Task: estimate the scalar-relativistic CCSD(T) result for a homonuclear pair of neutral bismuth atoms in isolation (CM-frame energies, classical scattering off the repulsive wall of the lowest electronic state found) (remark: not checked against measurements).
Answer: momentum transfer cross-section σ$_{mt}$ at a collision energy of 100 eV 6.57 Å² and momentum transfer cross-section σ$_{mt}$ at a collision energy of 300 eV 4.40 Å²

Q: What does scalar-relativistic MP2 give for a homonuclear pair of neutral aluminum atoms in isolation (CM-frame energies, classical scattering off the repulsive wall of the lowest electronic state found) (remark: not checked against measurements)?
A: The momentum transfer cross-section σ$_{mt}$ at a collision energy of 100 eV is 2.58 Å², the momentum transfer cross-section σ$_{mt}$ at a collision energy of 300 eV is 1.39 Å², the momentum transfer cross-section σ$_{mt}$ at a collision energy of 1000 eV is 0.608 Å² and the momentum transfer cross-section σ$_{mt}$ at a collision energy of 3000 eV is 0.239 Å².

Q: What does scalar-relativistic Hartree-Fock give for a single gas-phase pair of neutral He and Mg atoms (CM-frame energies, classical scattering off the repulsive wall of the lowest electronic state found) (remark: not checked against measurements)?
A: The momentum transfer cross-section σ$_{mt}$ at a collision energy of 100 eV is 1.09 Å², the momentum transfer cross-section σ$_{mt}$ at a collision energy of 300 eV is 0.409 Å², the momentum transfer cross-section σ$_{mt}$ at a collision energy of 1000 eV is 0.122 Å² and the momentum transfer cross-section σ$_{mt}$ at a collision energy of 3000 eV is 0.0347 Å².

Q: What does scalar-relativistic CCSD(T) give for a single gas-phase pair of neutral Nb and Pd atoms (CM-frame energies, classical scattering off the repulsive wall of the lowest electronic state found) (remark: not checked against measurements; less sure, as one determinant describes the pair poorly)?
A: The momentum transfer cross-section σ$_{mt}$ at a collision energy of 100 eV is 4.57 Å², the momentum transfer cross-section σ$_{mt}$ at a collision energy of 300 eV is 3.04 Å², the momentum transfer cross-section σ$_{mt}$ at a collision energy of 1000 eV is 1.78 Å² and the momentum transfer cross-section σ$_{mt}$ at a collision energy of 3000 eV is 0.957 Å².

Task: estimate the scalar-relativistic CCSD(T) result for a single gas-phase pair of neutral N and Nb atoms (CM-frame energies, classical scattering off the repulsive wall of the lowest electronic state found) (remark: not checked against measurements; less sure, as one determinant describes the pair poorly).
Answer: momentum transfer cross-section σ$_{mt}$ at a collision energy of 100 eV 2.46 Å², momentum transfer cross-section σ$_{mt}$ at a collision energy of 300 eV 1.53 Å² and momentum transfer cross-section σ$_{mt}$ at a collision energy of 1000 eV 0.737 Å²

Q: What does scalar-relativistic PBE0 give for a single gas-phase pair of neutral F and Cr atoms (CM-frame energies, classical scattering off the repulsive wall of the lowest electronic state found) (remark: not checked against measurements)?
A: The momentum transfer cross-section σ$_{mt}$ at a collision energy of 100 eV is 2.18 Å², the momentum transfer cross-section σ$_{mt}$ at a collision energy of 300 eV is 1.24 Å², the momentum transfer cross-section σ$_{mt}$ at a collision energy of 1000 eV is 0.618 Å² and the momentum transfer cross-section σ$_{mt}$ at a collision energy of 3000 eV is 0.266 Å².

Q: What does scalar-relativistic PBE0 give for a single gas-phase pair of neutral B and Te atoms (CM-frame energies, classical scattering off the repulsive wall of the lowest electronic state found) (remark: not checked against measurements)?
A: The momentum transfer cross-section σ$_{mt}$ at a collision energy of 100 eV is 2.80 Å², the momentum transfer cross-section σ$_{mt}$ at a collision energy of 300 eV is 1.54 Å², the momentum transfer cross-section σ$_{mt}$ at a collision energy of 1000 eV is 0.708 Å² and the momentum transfer cross-section σ$_{mt}$ at a collision energy of 3000 eV is 0.298 Å².

Task: estimate the scalar-relativistic r2SCAN result for a single gas-phase pair of neutral Li and Ne atoms (CM-frame energies, classical scattering off the repulsive wall of the lowest electronic state found) (remark: not checked against measurements).
Answer: momentum transfer cross-section σ$_{mt}$ at a collision energy of 100 eV 1.17 Å², momentum transfer cross-section σ$_{mt}$ at a collision energy of 300 eV 0.467 Å², momentum transfer cross-section σ$_{mt}$ at a collision energy of 1000 eV 0.150 Å² and momentum transfer cross-section σ$_{mt}$ at a collision energy of 3000 eV 0.0455 Å²

Task: estimate the scalar-relativistic CCSD(T) result for a single gas-phase pair of neutral K and La atoms (CM-frame energies, classical scattering off the repulsive wall of the lowest electronic state found) (remark: not checked against measurements; less sure, as one determinant describes the pair poorly).
Answer: momentum transfer cross-section σ$_{mt}$ at a collision energy of 3000 eV 0.725 Å²

Q: What does scalar-relativistic MP2 give for a single gas-phase pair of neutral He and Bi atoms (CM-frame energies, classical scattering off the repulsive wall of the lowest electronic state found) (remark: not checked against measurements)?
A: The momentum transfer cross-section σ$_{mt}$ at a collision energy of 100 eV is 2.02 Å², the momentum transfer cross-section σ$_{mt}$ at a collision energy of 300 eV is 1.03 Å², the momentum transfer cross-section σ$_{mt}$ at a collision energy of 1000 eV is 0.436 Å² and the momentum transfer cross-section σ$_{mt}$ at a collision energy of 3000 eV is 0.172 Å².

Task: estimate the scalar-relativistic ωB97M-V result for a single gas-phase pair of neutral Ir and Au atoms (CM-frame energies, classical scattering off the repulsive wall of the lowest electronic state found) (remark: not checked against measurements).
Answer: momentum transfer cross-section σ$_{mt}$ at a collision energy of 100 eV 5.64 Å², momentum transfer cross-section σ$_{mt}$ at a collision energy of 300 eV 3.78 Å², momentum transfer cross-section σ$_{mt}$ at a collision energy of 1000 eV 2.28 Å² and momentum transfer cross-section σ$_{mt}$ at a collision energy of 3000 eV 1.34 Å²

Task: estimate the scalar-relativistic Hartree-Fock result for a single gas-phase pair of neutral P and Hf atoms (CM-frame energies, classical scattering off the repulsive wall of the lowest electronic state found) (remark: not checked against measurements).
Answer: momentum transfer cross-section σ$_{mt}$ at a collision energy of 100 eV 4.06 Å², momentum transfer cross-section σ$_{mt}$ at a collision energy of 300 eV 2.47 Å², momentum transfer cross-section σ$_{mt}$ at a collision energy of 1000 eV 1.27 Å² and momentum transfer cross-section σ$_{mt}$ at a collision energy of 3000 eV 0.651 Å²

Q: What does scalar-relativistic CCSD(T) give for an isolated pair of neutral Cl and Pd atoms (lowest electronic state found, classical scattering by the repulsive part of the potential, by centre-of-mass energy) (remark: not checked against measurements)?
A: The momentum transfer cross-section σ$_{mt}$ at a collision energy of 100 eV is 3.74 Å², the momentum transfer cross-section σ$_{mt}$ at a collision energy of 300 eV is 2.36 Å², the momentum transfer cross-section σ$_{mt}$ at a collision energy of 1000 eV is 1.27 Å² and the momentum transfer cross-section σ$_{mt}$ at a collision energy of 3000 eV is 0.618 Å².

Task: estimate the scalar-relativistic PBE0 result for a single gas-phase pair of neutral F and Mg atoms (CM-frame energies, classical scattering off the repulsive wall of the lowest electronic state found) (remark: not checked against measurements).
Answer: momentum transfer cross-section σ$_{mt}$ at a collision energy of 100 eV 2.10 Å², momentum transfer cross-section σ$_{mt}$ at a collision energy of 300 eV 1.02 Å², momentum transfer cross-section σ$_{mt}$ at a collision energy of 1000 eV 0.431 Å² and momentum transfer cross-section σ$_{mt}$ at a collision energy of 3000 eV 0.169 Å²

Q: What does scalar-relativistic MP2 give for a single gas-phase pair of neutral C and Cu atoms (CM-frame energies, classical scattering off the repulsive wall of the lowest electronic state found) (remark: not checked against measurements)?
A: The momentum transfer cross-section σ$_{mt}$ at a collision energy of 100 eV is 1.88 Å², the momentum transfer cross-section σ$_{mt}$ at a collision energy of 300 eV is 1.08 Å², the momentum transfer cross-section σ$_{mt}$ at a collision energy of 1000 eV is 0.520 Å² and the momentum transfer cross-section σ$_{mt}$ at a collision energy of 3000 eV is 0.214 Å².

Task: estimate the scalar-relativistic PBE0 result for a single gas-phase pair of neutral Cr and Pd atoms (CM-frame energies, classical scattering off the repulsive wall of the lowest electronic state found) (remark: not checked against measurements).
Answer: momentum transfer cross-section σ$_{mt}$ at a collision energy of 100 eV 3.83 Å², momentum transfer cross-section σ$_{mt}$ at a collision energy of 300 eV 2.43 Å², momentum transfer cross-section σ$_{mt}$ at a collision energy of 1000 eV 1.37 Å² and momentum transfer cross-section σ$_{mt}$ at a collision energy of 3000 eV 0.724 Å²

Q: What does scalar-relativistic r2SCAN give for a single gas-phase pair of neutral H and Zr atoms (CM-frame energies, classical scattering off the repulsive wall of the lowest electronic state found) (remark: not checked against measurements)?
A: The momentum transfer cross-section σ$_{mt}$ at a collision energy of 100 eV is 1.11 Å², the momentum transfer cross-section σ$_{mt}$ at a collision energy of 300 eV is 0.501 Å², the momentum transfer cross-section σ$_{mt}$ at a collision energy of 1000 eV is 0.164 Å² and the momentum transfer cross-section σ$_{mt}$ at a collision energy of 3000 eV is 0.0519 Å².

Q: What does scalar-relativistic CCSD(T) give for a single gas-phase pair of neutral Mn and Ni atoms (CM-frame energies, classical scattering off the repulsive wall of the lowest electronic state found) (remark: not checked against measurements; less sure, as one determinant describes the pair poorly)?
A: The momentum transfer cross-section σ$_{mt}$ at a collision energy of 100 eV is 3.07 Å², the momentum transfer cross-section σ$_{mt}$ at a collision energy of 300 eV is 1.91 Å², the momentum transfer cross-section σ$_{mt}$ at a collision energy of 1000 eV is 1.04 Å² and the momentum transfer cross-section σ$_{mt}$ at a collision energy of 3000 eV is 0.551 Å².

Q: What does scalar-relativistic MP2 give for an isolated pair of neutral P and Se atoms (lowest electronic state found, classical scattering by the repulsive part of the potential, by centre-of-mass energy) (remark: not checked against measurements)?
A: The momentum transfer cross-section σ$_{mt}$ at a collision energy of 100 eV is 3.58 Å², the momentum transfer cross-section σ$_{mt}$ at a collision energy of 300 eV is 2.05 Å² and the momentum transfer cross-section σ$_{mt}$ at a collision energy of 1000 eV is 1.03 Å².

Task: estimate the scalar-relativistic r2SCAN result for a single gas-phase pair of neutral Ca and Br atoms (CM-frame energies, classical scattering off the repulsive wall of the lowest electronic state found) (remark: not checked against measurements).
Answer: momentum transfer cross-section σ$_{mt}$ at a collision energy of 100 eV 4.22 Å², momentum transfer cross-section σ$_{mt}$ at a collision energy of 300 eV 2.46 Å², momentum transfer cross-section σ$_{mt}$ at a collision energy of 1000 eV 1.18 Å² and momentum transfer cross-section σ$_{mt}$ at a collision energy of 3000 eV 0.578 Å²

Task: estimate the scalar-relativistic LDA result for a single gas-phase pair of neutral Ne and As atoms (CM-frame energies, classical scattering off the repulsive wall of the lowest electronic state found) (remark: not checked against measurements).
Answer: momentum transfer cross-section σ$_{mt}$ at a collision energy of 100 eV 2.71 Å², momentum transfer cross-section σ$_{mt}$ at a collision energy of 300 eV 1.64 Å², momentum transfer cross-section σ$_{mt}$ at a collision energy of 1000 eV 0.784 Å² and momentum transfer cross-section σ$_{mt}$ at a collision energy of 3000 eV 0.355 Å²

Q: What does scalar-relativistic PBE0 give for a single gas-phase pair of neutral Ni and Ba atoms (CM-frame energies, classical scattering off the repulsive wall of the lowest electronic state found) (remark: not checked against measurements)?
A: The momentum transfer cross-section σ$_{mt}$ at a collision energy of 100 eV is 4.17 Å², the momentum transfer cross-section σ$_{mt}$ at a collision energy of 300 eV is 2.73 Å², the momentum transfer cross-section σ$_{mt}$ at a collision energy of 1000 eV is 1.56 Å² and the momentum transfer cross-section σ$_{mt}$ at a collision energy of 3000 eV is 0.830 Å².

Q: What does scalar-relativistic CCSD(T) give for a single gas-phase pair of neutral Zn and Hf atoms (CM-frame energies, classical scattering off the repulsive wall of the lowest electronic state found) (remark: not checked against measurements; less sure, as one determinant describes the pair poorly)?
A: The momentum transfer cross-section σ$_{mt}$ at a collision energy of 100 eV is 4.33 Å².

Task: estimate the scalar-relativistic MP2 result for a single gas-phase pair of neutral Cl and Sb atoms (CM-frame energies, classical scattering off the repulsive wall of the lowest electronic state found) (remark: not checked against measurements).
Answer: momentum transfer cross-section σ$_{mt}$ at a collision energy of 100 eV 4.48 Å², momentum transfer cross-section σ$_{mt}$ at a collision energy of 300 eV 2.65 Å² and momentum transfer cross-section σ$_{mt}$ at a collision energy of 1000 eV 1.37 Å²

Task: estimate the scalar-relativistic Hartree-Fock result for a single gas-phase pair of neutral Ge and I atoms (CM-frame energies, classical scattering off the repulsive wall of the lowest electronic state found) (remark: not checked against measurements).
Answer: momentum transfer cross-section σ$_{mt}$ at a collision energy of 100 eV 4.95 Å², momentum transfer cross-section σ$_{mt}$ at a collision energy of 300 eV 3.06 Å², momentum transfer cross-section σ$_{mt}$ at a collision energy of 1000 eV 1.70 Å² and momentum transfer cross-section σ$_{mt}$ at a collision energy of 3000 eV 0.887 Å²

Q: What does scalar-relativistic r2SCAN give for a homonuclear pair of neutral germanium atoms in isolation (CM-frame energies, classical scattering off the repulsive wall of the lowest electronic state found) (remark: not checked against measurements)?
A: The momentum transfer cross-section σ$_{mt}$ at a collision energy of 100 eV is 3.66 Å², the momentum transfer cross-section σ$_{mt}$ at a collision energy of 300 eV is 2.34 Å², the momentum transfer cross-section σ$_{mt}$ at a collision energy of 1000 eV is 1.32 Å² and the momentum transfer cross-section σ$_{mt}$ at a collision energy of 3000 eV is 0.679 Å².

Task: estimate the scalar-relativistic ωB97M-V result for a single gas-phase pair of neutral He and In atoms (CM-frame energies, classical scattering off the repulsive wall of the lowest electronic state found) (remark: not checked against measurements).
Answer: momentum transfer cross-section σ$_{mt}$ at a collision energy of 100 eV 1.75 Å², momentum transfer cross-section σ$_{mt}$ at a collision energy of 300 eV 0.854 Å², momentum transfer cross-section σ$_{mt}$ at a collision energy of 1000 eV 0.352 Å² and momentum transfer cross-section σ$_{mt}$ at a collision energy of 3000 eV 0.130 Å²

Task: estimate the scalar-relativistic LDA result for a single gas-phase pair of neutral As and Y atoms (CM-frame energies, classical scattering off the repulsive wall of the lowest electronic state found) (remark: not checked against measurements).
Answer: momentum transfer cross-section σ$_{mt}$ at a collision energy of 100 eV 4.50 Å², momentum transfer cross-section σ$_{mt}$ at a collision energy of 300 eV 2.75 Å², momentum transfer cross-section σ$_{mt}$ at a collision energy of 1000 eV 1.46 Å² and momentum transfer cross-section σ$_{mt}$ at a collision energy of 3000 eV 0.778 Å²

Q: What does scalar-relativistic PBE0 give for a single gas-phase pair of neutral S and Ga atoms (CM-frame energies, classical scattering off the repulsive wall of the lowest electronic state found) (remark: not checked against measurements)?
A: The momentum transfer cross-section σ$_{mt}$ at a collision energy of 100 eV is 3.21 Å², the momentum transfer cross-section σ$_{mt}$ at a collision energy of 300 eV is 1.88 Å², the momentum transfer cross-section σ$_{mt}$ at a collision energy of 1000 eV is 0.981 Å² and the momentum transfer cross-section σ$_{mt}$ at a collision energy of 3000 eV is 0.463 Å².

Task: estimate the scalar-relativistic LDA result for a single gas-phase pair of neutral W and Ir atoms (CM-frame energies, classical scattering off the repulsive wall of the lowest electronic state found) (remark: not checked against measurements).
Answer: momentum transfer cross-section σ$_{mt}$ at a collision energy of 100 eV 5.04 Å², momentum transfer cross-section σ$_{mt}$ at a collision energy of 300 eV 3.52 Å², momentum transfer cross-section σ$_{mt}$ at a collision energy of 1000 eV 2.16 Å² and momentum transfer cross-section σ$_{mt}$ at a collision energy of 3000 eV 1.28 Å²

Q: What does scalar-relativistic PBE0 give for an isolated pair of neutral P and In atoms (lowest electronic state found, classical scattering by the repulsive part of the potential, by centre-of-mass energy) (remark: not checked against measurements)?
A: The momentum transfer cross-section σ$_{mt}$ at a collision energy of 100 eV is 3.87 Å², the momentum transfer cross-section σ$_{mt}$ at a collision energy of 300 eV is 2.37 Å², the momentum transfer cross-section σ$_{mt}$ at a collision energy of 1000 eV is 1.25 Å² and the momentum transfer cross-section σ$_{mt}$ at a collision energy of 3000 eV is 0.600 Å².

Task: estimate the scalar-relativistic CCSD(T) result for a single gas-phase pair of neutral N and Tc atoms (CM-frame energies, classical scattering off the repulsive wall of the lowest electronic state found) (remark: not checked against measurements).
Answer: momentum transfer cross-section σ$_{mt}$ at a collision energy of 100 eV 2.39 Å², momentum transfer cross-section σ$_{mt}$ at a collision energy of 300 eV 1.50 Å² and momentum transfer cross-section σ$_{mt}$ at a collision energy of 1000 eV 0.746 Å²